DFT results

An O atom (bonded to 2 In and 1 Ga; 2.88 Å from the defect) at an O vacancy holding two H (charge +2; as one H on metal and a hydroxyl; the missing O was bonded to 1 In and 2 Ga; nearest metals In at 2.0 Å, Ga at 2.2 Å, Ga at 2.2 Å, Ga at 3.2 Å and In at 3.3 Å) in amorphous indium-gallium oxide (1:1 In:Ga) was studied in r²SCAN (remark: not checked against measurements; a learned potential made the glass; the structure isn't a minimum in HSE06; without the cell's charged background, about 0.2 eV higher per unit of positive charge; with the core hole its sign may differ), where its initial-state ΔBE(O 1s) vs. the O mean in the defect-free film equals 0.40 eV and its initial-state contribution to the O 1s binding energy shift, referenced to the same atom with no defect present equals 0.11 eV.
Within r²SCAN, O-vacancy defect in an a-In-Ga-O film composition of In:Ga = 3:1 (atomic) (180-atom model no. 8) (remark: a learned potential made the glass; not checked against measurements; corrected for the glass's own relaxation) is found to have an effective long-range hopping barrier with the deepest site as energy zero, charge +2 of 1.37 eV.
The reaction CH3* → CH2* + H* (decomposition of an adsorbed fragment; the group's H moves to a surface N atom that is three or more bonds from its site, and its C atom bonds to a surface Ga atom that is two bonds from its site) at two bonded surface atoms (Ga-CH3 and N-H) on GaN (10-10) surface, otherwise clean (1.32 nm² supercell) was studied in transition-state theory on HSE06-D3(BJ)//r²SCAN+rVV10 (remark: r2SCAN+rVV10 missed its lab check on barriers), where its lg(k/s⁻¹) at 700 °C equals 0.7, its lg(k/s⁻¹) at 900 °C equals 2.7 and its lg(k/s⁻¹) at 1100 °C equals 4.1.
O in the asymmetric (9 -5 -4 -3)/(-3 8 -5 -7) boundary of a 77°-misoriented hcp Ru bicrystal (lowest-lying configuration found, 4.35 solute atoms nm⁻²) was studied in RPBE (remark: not checked against measurements), where its mean segregation energy per solute atom from the most favorable site in bulk Ru, negative if bound equals -2.29 eV.
CH2CC on the Si-terminated (110) surface of Mo5Si3 was studied in rev-vdW-DF2 (remark: this method missed its lab check), where its E_f (vs. CH4(g), H2(g)) equals 3.91 eV.
Within r²SCAN-D4/SMD//B3LYP-D4, the aqueous cleavage of the Si-H bond of Si(OSiH3)3-H (a cluster model of silicon's native oxide) by acid hydrolysis with H3O⁺ (3 further explicit waters, etchant at 1 mol/L, associative path) (remark: this method missed its lab check; probably too high, as the hydronium must stay beside the bond) is found to have an activation free energy at 25 °C (largest rise from the reactants or any earlier minimum) of 119.1 kJ mol⁻¹ and a decadic logarithm of the Eyring–Polanyi rate per bond in s⁻¹ at 25 °C with etchant at 1 mol dm⁻³ of -8.1.
gaseous MgI (name: magnesium monoiodide) was studied in B2GP-PLYP-D3(BJ)//ωB97X-D3(BJ) (remark: not checked against measurements), where its IP_vert equals 7.45 eV, its AIE equals 7.44 eV, its vertical electron affinity EA_v equals 1.43 eV, its adiabatic electron affinity (AEA) equals 1.65 eV and its first VDE of the corresponding monoanion equals 1.74 eV.
V_In-mediated Al_In diffusion in zinc-blende indium monophosphide (No. 216) (path: the lowest for long-range travel, charge -3) was studied in r²SCAN, where its E_m equals 2.17 eV.